DFT results

compound & symmetry & system & method & remark & formation energy E$_{f}$ [eV] \\
\hline
MgY2S3 & P-3m1 & neutral S vacancy (next to 6 Y), 24-atom cell, from the pure elements & TM & doubtful: it includes the strain energy of another functional's geometry & 4.67 \\
PtCs2Cl2Br2 & Pmm2, No. 25 & neutral Cl-site vacancy (V_Cl), 28-atom cell, chemical potentials of the pure elements & r2SCAN meta-GGA & - & 2.99 \\
LiBaBi & P4/nmm & neutral point defect $\mathrm{V_{Li}}$, 24-atom cell, chemical potentials of the pure elements & AM05 & doubtful: it includes the strain energy of another functional's geometry & 1.27 \\
PbSnS$_{2}$ & R-3m & neutral point defect $\mathrm{S_{Sn}}$, 32-atom cell, chemical potentials of the pure elements & WC & doubtful: it includes the strain energy of another functional's geometry & 2.81 \\
Cs$_{2}$PdH$_{2}$ & Pnnm & neutral point defect $\mathrm{V_{Cs}}$, 30-atom cell, chemical potentials of the pure elements & DFT-LDA & doubtful: it includes the strain energy of another functional's geometry & 2.76 \\
HfSnS$_{2}$Te$_{2}$ & P-3m1 & neutral point defect $\mathrm{V_{Sn}}$, 24-atom cell, chemical potentials of the pure elements & HSE06+D3(BJ) & doubtful: it includes the strain energy of another functional's geometry & 3.54 \\
In$_{3}$AlNP$_{3}$ & R3m & neutral point defect $\mathrm{V_{P}}$ (site 2 of 6), 48-atom cell, chemical potentials of the pure elements & HSE06 hybrid DFT & doubtful: it includes the strain energy of another functional's geometry & 4.00 \\
VMoNbS6 & - & neutral S vacancy (next to 2 Mo and 1 V) in a sheet, 27-atom cell, from the pure elements & r2SCAN+rVV10 & - & 2.76 \\